First-principles data

4H-SiC [P63mc], Zr on C's site, 4H polytype, quasi-cubic (k) C site, charge +1, 1 unpaired electron, Zr relaxed off the site, no free-carrier scattering, 1e20 defects/cm³ / HSE06 (partly with r2SCAN force constants) + T-matrix and Boltzmann transport (remark: the same calculation in r2SCAN missed its lab check on dopants that give free carriers; the defect's scattering is probably a little low; leaves out scattering by the defect's spin or reorientation; from a small supercell, whose images affect the defect strongly) / mean phonon relaxation rate due to defect scattering at 2 THz: 1.1 ns⁻¹ / mean phonon relaxation rate due to defect scattering at 3 THz: 8.7 ns⁻¹ / mean phonon relaxation rate due to defect scattering at 4 THz: 100 ns⁻¹ / mean phonon relaxation rate due to defect scattering at 6 THz: 210 ns⁻¹ / mean phonon relaxation rate due to defect scattering at 8 THz: 230 ns⁻¹ / mean phonon relaxation rate due to defect scattering at 12 THz: 250 ns⁻¹
InP, B_{P} center, charge -2, defect conc. 1E20 cm-3, w/o free-carrier scattering / HSE06 (partly with r2SCAN force constants) + T-matrix and Boltzmann transport (remark: the same calculation in r2SCAN missed its lab check on dopants that give free carriers; the defect's scattering is probably a little low) / mean phonon relaxation rate due to defect scattering at 0.5 THz: 0.0048 ns⁻¹ / mean phonon relaxation rate due to defect scattering at 1 THz: 0.12 ns⁻¹ / mean phonon relaxation rate due to defect scattering at 1.5 THz: 3.8 ns⁻¹ / mean phonon relaxation rate due to defect scattering at 2 THz: 35 ns⁻¹ / mean phonon relaxation rate due to defect scattering at 3 THz: 63 ns⁻¹